Simulation summary

Formula & Space group & System & Method & Remark & Result \\
\hline
gaseous NbBr2⁺ & - & triplet, cation of: niobium dibromide & ωB97X-D3(BJ) & - & charge on the Nb atom from Hirshfeld population analysis (HPA) 0.90 e; net charge on each Br atom from Hirshfeld population analysis 0.05 e; Hirshfeld Nα − Nβ for the Nb atom 1.96; Hirshfeld atomic spin population of each Br 0.02 \\
three-Ga-backed N dangling-bond trap near SiO2 on polar-face GaN & - & 0.8 Å into the GaN from interface 2, the N face, (000-1), of GaN against SiO2, total charge 0, reaction: N• + H2 → N-H + H & HISS & one path at one site in one model; a higher saddle may be missing; not checked against measurements & barrier for the forward reaction 0.62 eV; reverse energy barrier 1.10 eV \\
zinc blende Al0.75Sc0.25N with Si on 18.8% of the cation sites and compensating vacancies on 6.25% of the cation sites & - & stress-free, one quasi-random Al24Sc12Si9N48 cell & r²SCAN+rVV10 & not checked against measurements & lattice constant a 4.432 Å \\
cubic GaP & F-43m & substitutional Mn on the Ga site at the P-core 30° Shockley partial, Burgers vector 1/6⟨112⟩, line along ⟨110⟩, glide plane (111), core structure: glide set, with its core atoms paired along the line, one defect per 15.4 Å of line & r2SCAN meta-GGA & - & shortest bond length of Mn at the dislocation core in the -1 charge state 2.42 Å; Löwdin charge on Mn at the dislocation core in charge state -1 1.08 e; Hirshfeld magnetic moment of Mn at the dislocation core in charge state -1 4.33 μ_B; separation between the most favourable binding site and the centre of the dislocation core in charge state -1 1.7 Å; excess Voronoi volume, in the undecorated dislocation core, of the lowest-energy site for defect charge -1 9.5 % \\
SiCl2SiCl3 adsorbed on Si-terminated tetragonal MoSi2(112) precovered with 3.2 CH per nm² & - & A = 1.24 nm² & rev-vdW-DF2 & this method missed its lab check on clean surfaces & formation energy referenced to gas-phase HCl, SiH4 and H2 -5.54 eV; adsorption energy difference from the bare surface (positive if weaker) -0.20 eV \\
reaction N2H4* → 2 NH2* on Ru(0001) precovered with 1.3 (EtCp) per nm² & - & A = 1.59 nm² & harmonic transition-state theory on rev-vdW-DF2 & this method missed its lab check on clean surfaces' barriers & log10(k1/s⁻¹), forward step, T = 200 °C 10.3; log10(k1/s⁻¹), forward step, T = 300 °C 10.8; log10(k1/s⁻¹), forward step, T = 400 °C 11.2; log10(k_rev/s⁻¹) at 300 °C, per site at unit coverages -4.7 \\
CH3OH(ads) on IrSi(011) (b < a < c setting) with outermost Si layer & - & - & optB88-vdW//rev-vdW-DF2 & the same calculation in rev-vdW-DF2 missed its lab check & E_ads (negative if bound) -0.95 eV; formation energy referenced to gas-phase CH4, H2O and H2 0.20 eV \\
bare RuAl (110) substrate & - & surface Ru atom (bonded to 6 Al and 4 Ru, and to Sn of the adsorbate; level with the adsorbate-free surface's top heavy atom) beside reacted SnCl4 (split into Cl2Sn (on Ru) and 2 × Cl (on Al and Ru)), adsorbed at an areal density of 1.00/nm² & PBEsol ΔSCF on r²SCAN+rVV10 geometries & its lab check passed, but had no case like this; other products may be lower & binding energy offset of the ruthenium 3d5/2 photoemission peak from the substrate's own peak 0.13 eV \\
gaseous IrMe(CO) & - & name: carbonyl(methyl)iridium & B2GP-PLYP-D3(BJ)//ωB97X-D3(BJ) & not checked against measurements & first vertical ionization energy 8.17 eV; adiabatic ionization potential 8.14 eV; E(neutral) − E(anion) with both at the neutral equilibrium geometry 0.80 eV; vertical detachment energy of the anion 2.88 eV \\
pristine W(110) & - & reaction Zr(NMe2)4 → C8H23N4Zr* + H* (by C-H scission; Zr(NMe2)4 = tetrakis(dimethylamido)zirconium) at a full inhibitor layer of acetylacetone (enol) (bound by Hacac → C5H7O2* + ½ H2; 2.7 per nm²), supercell area of 1.48 nm² & optB88-vdW//r²SCAN+rVV10 & not checked against measurements; an unconfirmed saddle & apparent activation energy relative to the separated reactants 1.06 eV; surface reaction barrier starting from the adsorbed state 2.01 eV; shift of the transition-state energy by the inhibitor, inhibited less uninhibited surface, each at its best site 4.15 eV \\
amorphous In-Ga-Zn-O (In:Ga:Zn = 5:1:6) & - & O atom (bonded to 2 In and 2 Zn; 3.01 Å from the defect) at an O vacancy holding one H (charge -1; as H on metal; the missing O was bonded to 1 In and 3 Zn; nearest metals Zn at 1.6 Å, Zn at 1.8 Å, In at 2.0 Å, Zn at 2.2 Å and Zn at 3.1 Å) & r2SCAN meta-GGA & such values missed their lab check; a learned potential made the glass; it may ionize in a larger cell; metals trap two of the electrons, and in HSE06 such forms are almost never as stable as charge +1 & ¹⁷O NMR quadrupolar coupling parameter C_Q 2.12 MHz; quadrupolar asymmetry parameter ηQ 0.41 \\
Co(0001) with 1.2 I/nm² on the terrace & - & etch step *Co + *I → CoI(g) (the Co is an adatom, and takes I from the terrace), cell area 0.84 nm² & transition-state theory on rev-vdW-DF2//r²SCAN+rVV10 & not checked against measurements; a higher saddle may lie on the way; the products lie above the transition state & log10 of the rate coefficient for barrier crossing in s⁻¹ at 25 °C 9.5; log10 of the rate coefficient for barrier crossing in s⁻¹ at 250 °C 10.8; log10 of the rate coefficient for barrier crossing in s⁻¹ at 600 °C 11.5 \\
o-ZrO2 (Pca2₁, polar) & - & (101) thin film under -1% epitaxial strain, equal biaxial, single-domain, Cartesian 1 along the longest lattice vector, 3 along +P with fluorite as the zero of polarization & r2SCAN meta-GGA & not checked against measurements & effective d33 of a film clamped by its substrate, along the film normal -5.50 pm/V \\
gas-phase dissociation SiF(NMe2)2 → Si(NMe2)2 + F & - & - & PBE0-D3(BJ)//ωB97X-D3(BJ) & not checked against measurements & ΔE_diss(0 K) 4.67 eV \\
Mo_6 cluster on the clean α-Al2O3(0001) surface & - & lowest-energy 2D structure, lying flat & r²SCAN+rVV10 & the flat form isn't level & shortest intracluster Mo–Mo distance 2.16 Å; shortest distance to a surface O atom 2.14 Å; overall charge state of the cluster from Bader charge analysis 0.44 e; ms of the cluster (Hirshfeld, net) 0.0 μ_B; cluster–substrate binding energy excluding the relaxation of the detached cluster (positive = bound) 9.36 eV \\
diffusion of tellurium atoms along the Σ9 coincidence-site-lattice symmetric tilt boundary (221)[1-10] in fcc silver & - & - & RPBE & the same calculation in r2SCAN missed its lab check & E_seg relative to the most stable bulk Ag site (negative = bound) -0.27 eV \\